Calculated properties

HgZn4SeS2Te2 (R3m) by r2SCAN+SOC (remark: doubtful: it includes the strain energy of another functional's geometry) => energy of mixing from HgZn4Se3Te2 and HgZn4S3Te2 in the R3m structure 4.057 meV/atom